Si0.5Ge0.5(100), with OH on each dimer's Si and H on its Ge, on alternate sides of the row, Cl atom (in Cl3Ti; bonded to Ti; accepting an H bond from O; one of 3 alike) of the adsorbed product of the step O-H* + TiCl4 → O-TiCl3* + HCl, coverage 0.82 per nm² / r2SCAN ΔSCF on r2SCAN+rVV10 geometries (remark: not checked against measurements; one random arrangement of the alloy; the product may have lower forms; less sure, as electrons probably drifted into a level that the hole pulls down) / Cl 2p3/2 core-level shift (CLS) from the line of Cl bound to Ti in gas-phase TiCl₄ -2.17 eV / electronic relaxation part of the chlorine 2p3/2 XPS shift, referenced to Cl attached to Ti in TiCl₄ vapour -1.52 eV
bare Ta(110) substrate, ordered monolayer of the thiol C7H8S (R-SH → RS* + ½ H2, R = benzyl), molecular coverage 4.35 nm⁻², 2 per periodic cell / BEEF-vdW on rev-vdW-DF2 geometries (remark: not checked against measurements; a packing with broken molecules is lower, so the layer may not last) / energy of reaction per attached molecule starting from the unfunctionalised substrate and the gas (negative if downhill) -2.58 eV
bare Ru(0001), band of the in-plane vibration of H bonded to three Ru (mixed with the up-and-down vibration of H bonded to three Ru; the higher in wavenumber of 2 such; one mode per cell) at the reacting site after the step C5H5* → C5H4* + H* (earlier: Cp is adsorbed alone), 1.0 nm² cell / r2SCAN+rVV10 (remark: the product may have lower forms) / share of the assigned vibration in the band 79 %
loss of H⁺ from [Mn(C₂H₅O₇P₂)(H₂O)₄]⁻ to give [Mn(C₂H₄O₇P₂)(H₂O)₄]²⁻ in aqueous solution, ligand, in any protonation state: 1-hydroxyethane-1,1-diphosphonate / r2SCAN-D4/SMD//B3LYP-D4 with 12 explicit outer waters (remark: the same calculation in ωB97M-V/SMD missed its lab check; the method's mean absolute error on like measurements is 2.6 log units) / acid dissociation constant (pKa) at 25 °C 2.8
Al2O3 on cation-terminated In0.5Ga0.5As(001), Ga atom (bonded to 2 O at 1.84 to 1.85 Å and 2 As at 2.42 to 2.46 Å; 1.9 Å from the defect's centre; 0.9 Å into the In0.5Ga0.5As from the interface) at an O vacancy (charge +2; at the interface) in a stack / HSE06 ΔSCF (remark: atoms' shifts narrowly missed their lab check; one small model of the interface; the alloy is an ordered stand-in) / defect-induced shift in the Ga 2p binding energy of the same atom 0.45 eV
adsorbate-free W(110), surface W atom (bonded to H and 10 W, and to C of the adsorbate; level with the adsorbate-free surface's top heavy atom) beside the adsorbed product of the step Cu(acac)2 → Cu(acac)* + acac*, coverage 0.88 × 10¹⁴ cm⁻² / PBEsol ΔSCF on r2SCAN+rVV10 geometries (remark: its lab check passed, but had no case like this; the product may have lower forms) / E_B(W 4f7/2) (E_F = 0, calibrated to one experimental line) 31.18 eV / W 4f7/2 core-level shift with respect to the substrate line -0.21 eV
amorphous Ga-Zn-O with Ga:Zn = 5:1, Ga atom (bonded to 4 O; 3.04 Å from the defect) (the higher in coupling of 2 such) at an O vacancy holding two H (charge 0; as two H on metals; the missing O was bonded to 3 Ga; nearest metals Ga at 1.8 Å, Ga at 2.1 Å, Ga at 2.2 Å, Ga at 3.1 Å and Zn at 3.4 Å) / r²SCAN (remark: such values missed their lab check; a learned potential made the glass; the sign means little, as η is near 1) / ⁷¹Ga quadrupole coupling constant (C_Q) 17.1 MHz / asymmetry parameter of the nuclear quadrupole interaction 0.94
Sr/Hf co-doped CaTiO₃ perovskite (6 Sr replacing Ca and 6 Hf replacing Ti per 8 f.u.), SG P1, 1 SQS cell, unstressed / r2SCAN+rVV10 (remark: not checked against measurements) / mean Ti–X distance (X = bonded atom) 1.951 angstrom / minimum bond length around Ti 1.831 angstrom / effective CN of Ti atoms 5.4 / max. Ti displacement from ideal site 0.16 angstrom / max. O displacement from ideal site 0.59 angstrom
the reaction HCHO* → HCO* + H* on Rh(111) precovered with 3.0 PF3 per nm², 1.01 nm² cell / harmonic transition-state theory on optB88-vdW//rev-vdW-DF2 (remark: the same calculation in rev-vdW-DF2 missed its lab check on clean surfaces' barriers; any barrier to entering the layer is left out) / log10 of the probability of reaction per impinging gas molecule at 300 °C, provided the layer does not block it 0.0
zinc-blende ZnS (space group F4̄3m), sulfur vacancy, overall spin moment 1 μB when the defect charge is -1, 0 μB when it is -2 / r²SCAN (remark: this method missed its lab check) / E(-/2-) - E_VBM 2.55 eV / E_CBM - E(-/2-) 0.16 eV
diamond cubic Si (space group Fd-3m), Au on Si's site next to interstitial H, in its lowest form at each charge / HSE (remark: the spin is unsure) / ε(+1/0) − E_VBM at ΔV/V = -1.5% (hydrostatic) 0.238 eV / ε(+1/0) − E_VBM at ΔV/V = +1.5% (hydrostatic) 0.240 eV / defect level (+1/0) above E_v with -2% biaxial strain in the (001) plane, in the energetically preferred orientation 0.240 eV / defect level (+1/0) above E_v with +2% biaxial strain in the (001) plane, in the energetically preferred orientation 0.216 eV / (+1/0) charge transition level above the VBM at -1% strain under uniaxial stress along [110], most favorable defect orientation 0.212 eV / (+1/0) charge transition level above the VBM at +1% strain under uniaxial stress along [110], most favorable defect orientation 0.233 eV
amorphous oxide with a metal composition of In:Ga:Zn = 5:1:3, O atom (bonded to 3 In and 1 Zn; 2.57 Å from the defect) at an O vacancy with one H 3.7 Å away (charge +1; as H on metal; the missing O was bonded to 3 In and 1 Zn; the metals nearest to the vacant site are Zn at 1.6 Å, In at 2.1 Å, In at 2.6 Å, Zn at 3.0 Å and In at 3.0 Å) / HSE06 on r2SCAN geometries (remark: such values missed their lab check; a learned potential made the glass) / oxygen-17 quadrupolar coupling C_Q 2.54 MHz
AlN(101̄0) with one NH₂ on each top Al and one H on each top N, with adsorbed ZrCl₄, intact molecule, surface coverage 1.08 nm^-2 / rev-vdW-DF2//r2SCAN+rVV10 (remark: not checked against measurements) / electronic adsorption energy ΔE_ads, exothermic negative -1.81 eV
solid Fe(C5H4F)2 (C5H4F has SMILES Fc1cc[cH-]c1), molecular solid, P21/c, 4 f.u. per primitive cell / PBE0-D4//rev-vdW-DF2 (remark: the same calculation in rev-vdW-DF2 missed its lab check on differences between like compounds; melting and decomposition are ignored; this method overstates metal-organics' vapor pressures, on average over tenfold) / common logarithm of the equilibrium vapor pressure in Pa at 0 °C 2.0 / common logarithm of the equilibrium vapor pressure in Pa at 25 °C 3.1 / common logarithm of the equilibrium vapor pressure in Pa at 50 °C 4.1 / common logarithm of the equilibrium vapor pressure in Pa at 100 °C 5.6 / sublimation point at 1 Torr 276 K
h-boron nitride, beryllium dopant on a boron site complexed with a beryllium dopant on a boron site, at the measured lattice, charge 0, spin 1, about C1 symmetry, nucleus: N with 2 B at 1.46 to 1.47 Å and 1 Be at 1.65 Å, 2.71 Å from the atom with the most spin / HSE / isotropic ¹⁴N hfcc 10.4 MHz / ¹⁴N anisotropic hyperfine constant b (A∥ = a + 2b) 14.9 MHz / C_Q(¹⁴N) 4.49 MHz / nuclear quadrupole coupling asymmetry η 0.44 / spin density integrated over the atom's Voronoi cell 0.594 electrons / atomic s spin population ρ_s (PAW sphere) 0.015 electrons
hydroxylated m-HfO₂(1̄11) (2.3 terminal OH nm⁻², 2.3 bridging OH nm⁻²), reaction O-H* + SiMe3(OEt) → O-SiMe3* + EtOH (first ligand exchange), 1.31 nm² slab cell / ωB97M-V//r2SCAN+rVV10 (remark: r2SCAN+rVV10 missed its lab check on barriers; a higher saddle may lie on the way; other bonds change too) / E_a,rev (largest minimum-to-saddle rise) 0.89 eV
the second transition state in the aqueous cleavage of the Si-Ge bond of Si(GeH3)(OH)2-GeH3 (a cluster model of SiGe) by OH⁻, no further explicit waters, etchant at 1 mol/L, associative path; at this point: Si-Ge breaks / ωB97M-V/SMD//B3LYP-D4 / Wiberg bond index of the Si–Ge bond to the leaving group 0.50 / charge of the central Si in Knizia's intrinsic atomic orbital scheme 1.41 e / q_IAO(leaving Ge) -0.18 e
bixbyite indium(III) oxide, arsenic dopant on an oxygen site, N↑ − N↓ equivalent to 0 μB at q = +5 and 1 μB at q = +4, higher-lying local minimum at q = +5 / r²SCAN (remark: it has rearranged away from the named sites; one charge is never the lowest (negative U); an unsure charge correction; from an extrapolated curve; such values missed their lab check) / energy released on relaxing charge state +4 from the equilibrium geometry of charge state +5 to its own 1.73 eV
H interstitial in amorphous In-Sn-Zn-O (In:Sn:Zn = 1:1:1), defect charge 0, H bridging Zn and In at 1.72 and 2.45 Å respectively, H to nearest O 2.32 Å / r²SCAN (remark: a learned potential made the glass) / Bader atomic charge of H -0.16 e
O vacancy near the interface of SiO2 on Si3N4 (model 2), 2.2 Å from interface 1 in a-SiO₂, coordinated by 2 Si, E_F at the a-Si₃N₄ VBM, chemical potential referenced to O₂ molecules / r²SCAN (remark: one site in one model; not checked against measurements) / ΔH_f (q = +2) 7.02 eV / ΔH_f (q = +1) 6.70 eV / ΔH_f (q = 0) 6.06 eV / ΔH_f (q = -1) 9.51 eV
monoclinic ZrO2 (space group P21/c), Ni on Zr's site, net spin 1 μB at charge -1 and 2 μB at charge -2 / HSE (remark: such energies were too low in their lab check) / E_em for electron capture at q = -1 (vertical, if radiative) 2.62 eV / vertical photoionization energy for electron emission from charge state -2 4.95 eV
ferroelectric o-phase (Pca21) ZrO₂ (111) layer between two grounded Re (0001) contacts, 6 cation planes thick, hcp Re strained to fit the film, abrupt single-domain model, polarization counted from cubic fluorite, at the interface that the polarization points away from / r2SCAN+rVV10 (remark: not checked against measurements) / density of atomic contacts across the interface between film-side O and electrode-side Re 10.9 per nm² / shortest O(film)–Re(electrode) distance 2.03 angstrom / average length of interfacial contacts between O atoms of the film and Re atoms of the electrode 2.24 angstrom / density of atomic contacts across the interface between film-side Zr and electrode-side Re 30.6 per nm² / shortest Zr(film)–Re(electrode) distance 3.04 angstrom / average length of interfacial contacts between Zr atoms of the film and Re atoms of the electrode 3.43 angstrom
amorphous In-Ga-Zn oxide (In:Ga:Zn = 2:1:3), O atom (bonded to 4 Zn; 3.06 Å from the defect) at an O vacancy holding two H (charge +2; as one H on metal and a hydroxyl; the missing O was bonded to 1 Ga and 3 Zn; nearest metals Zn at 1.9 Å, Zn at 2.0 Å, Zn at 2.3 Å, Ga at 3.1 Å and Zn at 3.4 Å) / HSE06 on r2SCAN geometries (remark: such values missed their lab check; a learned potential made the glass) / oxygen-17 quadrupolar coupling C_Q -2.55 MHz
the reaction CHCHCCCH* → C2H2* + CHCC* on Co/Si-terminated CoSi2(110) / optB88-vdW//rev-vdW-DF2 (remark: not checked against measurements; the surface itself rearranges) / ΔE of reaction with adsorbates at infinite separation 0.31 eV